{"compound": "BaAg2In2", "space_group": "P4/nmm, No. 129", "method": "r²SCAN+SOC", "density of states within about 0.2 eV of the Fermi level [states/eV per atom]": 0.626}
{"compound": "Sr5Sn3", "space_group": "Fmmm, No. 69", "system": "neutral interstitial Sn, 32-atom cell, Sn-rich", "method": "PBEsol", "defect formation energy [eV]": 0.38}
{"compound": "Sr2Pd6Ga", "space_group": "C2/m", "method": "PBEsol", "volume [Å³/atom]": 18.6}
{"compound": "PbRu2TiO6", "space_group": "R3, No. 146", "system": "Bi substitutional on Pb, 1 in 4", "method": "HSE06", "density of states within about 0.4 eV of the Fermi level [states/eV per atom]": 0.037, "spin polarisation near the Fermi level [%]": -97.13, "net spin moment of the cell [μB]": 7, "largest spin moment on one atom [μB]": 0.710}
{"compound": "LaCO", "space_group": "C2/m", "system": "(010) surface, 7.9 Å film", "method": "r2SCAN", "electron affinity [eV]": 1.51}
{"compound": "MgHgS2", "space_group": "Pmc21", "system": "(010) surface, 14.0 Å film", "method": "HSE06", "computed band gap [eV]": 2.45}
{"compound": "PdZrAs2", "space_group": "P4/nmm, No. 129", "system": "(100)-oriented surface, 7.7 Å film", "method": "optB88-vdW", "density of states within about 0.2 eV of the Fermi level [states/eV per atom]": 0.637}
{"compound": "InSb2Te4", "system": "2D slab", "method": "WC", "density of states within about 0.4 eV of the Fermi level [states/eV per atom]": 0.380}
{"compound": "Ti5Co6Ni", "space_group": "C2/m, No. 12", "system": "neutral vacant Co site (next to 5 Co, 2 Ni and 6 Ti), 24-atom cell, from the pure elements", "method": "r²SCAN+rVV10", "remark": "doubtful: it includes the strain energy of another functional's geometry", "defect formation energy [eV]": 0.70}
{"compound": "InGa3Se3S", "space_group": "Pm", "system": "sheet, 1 layer", "method": "r²SCAN+D3(BJ)", "mean electron mass [m_e]": 0.22}
{"compound": "ZnAl4GeN6", "space_group": "Cm, No. 8", "system": "neutral Zn antisite on the Al site (site 2 of 2), 36-atom cell", "method": "HISS", "computed widest gap near the Fermi level [eV]": 3.521, "computed gap between filled and empty levels [eV]": 0.454, "net spin moment of the cell [μB]": 1, "largest spin moment on one atom [μB]": 0.380}
{"compound": "Ge3Sn4Si", "space_group": "I-42m, No. 121", "method": "r2SCAN", "computed band gap [eV]": 0.00}